Simulation summary

compound	functional	log10 k_f(200 °C) in s⁻¹	log10 k_f(300 °C) in s⁻¹	log10 k_f(400 °C) in s⁻¹	log10 k_b (s⁻¹ per site, unit coverages) at 300 °C
RuH2(PF3)3* dissociation to RuH(PF3)3* + H* at the (0001) surface of ruthenium	harmonic transition-state theory on RPBE//rev-vdW-DF2	11.0	11.4	11.7	10.0
reaction MoCp2* → Mo(Cp)* + (Cp)* on Mo(110)	harmonic transition-state theory on RPBE//rev-vdW-DF2	11.0	11.4	11.8	12.7